First-principles data

formula; space group; case; method; remark; magnetic moment per atom [μB/atom]
manganese palladium platinum oxide (MnPdPtO6); P-31m, #162; -; rev-vdW-DF2; not the ground state; 0.33
VPd3; Pm-3m; +4.5% uniaxial strain along [001]; DFT (r2SCAN); doubtful: the cells may be in different spin or electronic states, so their differences needn't come from the stated change; 0.37
titanium chromium nitride (Ti5CrN6); C2/m, #12; -; DFT (PBEsol); not the ground state; 0.16
sodium manganese tin oxide (Na2MnSnO4); P2/m, #10; in the ferromagnetic phase; DFT (r2SCAN); -; 0.62
intermetallic Mn4RhPt; F-43m, #216; -; DFT (r2SCAN); not the ground state; 1.11
intermetallic Cr3Fe; Cmcm, #63; -; DFT (r2SCAN); doubtful; 0.39
manganese oxide (Mn2O3); R-3c, #167; -; DFT (PBEsol); -; 0.00
CrCo2Ge; P4/mmm; at 4 GPa; DFT (PBEsol); -; 1.00